{"formula": "La8P3NTe4", "sg": "R-3m", "case": "Te_i^0, 32 atoms per supercell, pure elements as reference", "xc": "DFT-PBEsol", "defect formation energy [eV]": -1.00}
{"formula": "Mo2SSe2Te", "sg": "P3m1", "case": "Bi_Te, 1 out of 4", "xc": "r2SCAN+rVV10", "remark": "doubtful: the moment doesn't fit the electron count, so bands are partly filled on this k-mesh", "net spin magnetic moment per cell [μ_B]": 0.750, "maximum site-projected spin moment [μ_B]": 0.137}
{"formula": "aluminum trichloride (AlCl3)", "sg": "R-3", "case": "two-dimensional crystal, 3-layer-thick film", "xc": "PET-OMAD-S+D3(BJ) (machine-learned potential)", "energy of cleavage [J m⁻²]": 0.26}
{"formula": "PtOF2", "sg": "Pca21", "case": "sheet, 1 layer", "xc": "DFT-r2SCAN", "remark": "doubtful: it includes the strain energy of another functional's geometry", "ΔH_f [eV per atom]": -1.09}
{"formula": "titanite-type CaAlSiO4F", "case": "Ni_Al, 1 out of 6", "xc": "DFT-PBEsol", "net spin magnetic moment per cell [μ_B]": 1, "maximum site-projected spin moment [μ_B]": 0.849}
{"formula": "Sb2Se2Te", "sg": "R-3m", "case": "vanadium substitutional on Sb, 1 out of 14", "xc": "DFT-PBEsol", "net spin magnetic moment per cell [μ_B]": 2, "maximum site-projected spin moment [μ_B]": 2.536}
{"formula": "Sc2RhGa8 intermetallic", "sg": "P4/mmm", "case": "V_Ga^0 (site 1 of 3), 33 atoms per supercell, pure elements as reference", "xc": "DFT-HSE06", "remark": "doubtful: it includes the strain energy of another functional's geometry", "defect formation energy [eV]": 0.77}
{"formula": "molybdenum diphosphide (MoP2)", "sg": "Cmc21", "case": "Zr_Mo, 1 out of 12", "xc": "DFT-PBEsol", "energy of substitution [eV]": -0.23}
{"formula": "Sn3GeO5", "sg": "P21", "case": "neutral Sn vacancy (site 3 of 3), 36-atom cell, from the pure elements", "xc": "r2SCAN+D3(BJ)", "defect formation energy [eV]": 2.33}
{"formula": "B11 TiAg", "sg": "P4/nmm", "case": "Ta_Ti, 1 out of 16", "xc": "rev-vdW-DF2", "remark": "doubtful: it includes the strain energy of another functional's geometry", "energy of substitution [eV]": 0.51}
{"formula": "Li4MgCdCo2N4", "sg": "Pm", "xc": "SOGGA", "remark": "not the ground state", "V/N [A^3/atom]": 9.8}
{"formula": "Ir2NiO6 (iridium nickel oxide)", "sg": "P42/mnm", "xc": "HISS", "net spin moment [μB/atom]": 0.22}